Computed values

LaSiSb (Cmcm, #63), (150) face / DFT (r2SCAN) / surface energy per unit area: 0.85 J m⁻²
SnHfO4 (Cmmm, #65) / DFT-PBEsol / bulk elastic modulus: 205 GPa
NaCaB4C4 (I422) / DFT (r2SCAN) / bulk elastic modulus: 120 GPa
Ga2As2HBr (R3m) / r²SCAN+rVV10 / volume: 22.3 Å3/atom
Pd2B2O5 (Pmma, #51), (100) face / DFT (r2SCAN) / ionization potential: 6.33 eV
CdCsP (Cmce, #64) / hybrid DFT (HSE06) / computed smallest direct gap: 1.36 eV / computed band-gap energy (incl. SOC): 1.35 eV
AgPdMg2GeSb (P21/m, #11) / r²SCAN+rVV10 / crystal density: 6.55 g/cm3 / E_hull (compound itself excluded from the hull): 89 meV per atom / crystal binding energy relative to isolated atoms: 3.35 eV/atom / N(EF): 0.31 per eV per atom
IrGe (Pnma) / revTPSS / crystal density: 14.40 g/cm3 / N(EF): 0.53 per eV per atom